DFT results

bare Rh(111), surface Rh atom (bonded to 9 Rh, and to C of the adsorbate; 0.1 Å above the adsorbate-free surface's top heavy atom; one of 4 alike) beside the adsorbed product of the step CoCp(CO)2 → Co(C5H5)(CO)* + CO*, coverage 1.01 per nm²
functional: PBEsol ΔSCF on r2SCAN+rVV10 geometries
remark: its lab check passed, but had no case like this; the product may have lower forms
Rh 3d5/2 BE (vs. E_F, one-point calibration to experiment): 306.90 eV
XPS chemical shift of Rh 3d5/2 from the substrate component: -0.32 eV